Task: estimate the r2SCAN meta-GGA result for a neutral vacant hydrogen site (Vac_H) (4-fold site) in CsNa2H3 [Immm] (30-atom cell).
Answer: mean outward shift of the defect site's first shell of neighbours 0.075 Å and largest shift of a host atom 0.095 Å